Ca2N (R-3m) by DFT (LDA) => average DOS within approximately ±0.2 eV of the Fermi level 0.301 states/eV per atom, ⟨vF⟩ 4.529 10⁵ m/s